DFT results

HSEsol gives Te1 Zn1 in P6$_4$22 (-2.4% uniaxial strain along [1-100]) a computed band gap of 1.4 eV. In experiments on unstrained Te1 Zn1 (phase not stated), the band gap is 2.26 eV (300 K, direct; zincblende and wurtzite not distinguished). DFT-PBEsol gives ordered KBa$_{0.5}$Sr$_{0.5}$I$_3$ in R3 (-0.5% biaxial strain in the (0001) plane) (remark: without LO-TO splitting) a top optical phonon of 120 cm⁻¹. DFT-PBEsol gives Al2 Ge1 Ru2 in P$\bar{3}$m1 (on the lattice of Co2Al2Ge) (remark: without LO-TO splitting) a top optical phonon of 464 cm⁻¹. PET-OMAD-S (machine-learned potential) gives Cu1 Ga1 Hg2 S3 Se1 in P1 a shear modulus (Hill average) of 21.33 GPa, a Young's modulus (Hill average) of 57.72 GPa, a highest zone-centre vibration of the computed cell of 327.2 cm⁻¹, an energy of mixing from CuHg2GaSe4 and CuHg2GaS4 in the I-4 structure of 2.259 meV/atom, a Poisson's ratio (Hill average) of 0.353 and a longitudinal speed of sound in a polycrystal of 3.766 km/s. DD-r2SCANH gives ordered Cd$_{0.5}$Mg$_{0.5}$S$_{0.5}$Se$_{0.5}$ in R3m (-1.5% biaxial strain in the (0001) plane) a computed band gap of 2.7 eV. r2SCAN+rVV10 gives Ge5 S5 Sn1 Te1 in P3m1 (-3.6% biaxial strain in the (0001) plane) (remark: doubtful: it relaxed to a cell whose proportions differ from the given one's by over 8%; without LO-TO splitting) a top optical phonon of 363 cm⁻¹. WC predicts that SrScGa2 in Amm2 has an energy of formation of -0.4 eV per atom. DFT-r2SCAN predicts that Cu4TeSe5 in I4/m has a bulk modulus of 85 GPa. DFT-PBEsol gives ZnGa2GeN4 in I-42m a static permittivity of 11. DFT (LDA) predicts that Cu1 P3 Sb1 Sn2 Zn1 in P1 has a volume of 23 Å³ per atom. optB86b-vdW gives ordered IrIn$_{0.5}$Ga$_{0.5}$ in P4/mmm (remark: doubtful) a mean Fermi velocity of 7.769 10⁵ m/s. DFT-r2SCAN predicts that Cu2 Ge3 O8 in C2/m (remark: not the ground state) has a volume of 10 Å³ per atom. PET-OMAD-S (machine-learned potential) predicts that ordered RhBiSe$_{0.75}$S$_{0.25}$ in R3 (+0.8% uniaxial strain along [11-20]) has an energy relative to the unstrained cell of 0.571 meV/atom and a uniaxial stress, positive in tension of 1.105 GPa. r2SCAN+rVV10 predicts that ordered InAsS$_{0.5}$Te$_{2.5}$ in R3m (remark: doubtful: the gap is so narrow that the bands may be inverted) has a hole mass (harmonic mean over directions) of 0.627 m_e. DFT-PBEsol gives Br4 I2 In1 Mg1 Tl1 in C2 (on the lattice of TlCdInI2Br4) (remark: without LO-TO splitting) a top optical phonon of 226 cm⁻¹. DFT-PBEsol predicts that ordered CuGa$_{0.5}$Al$_{0.5}$ in C2/m has an energy of formation of -0.1 eV per atom.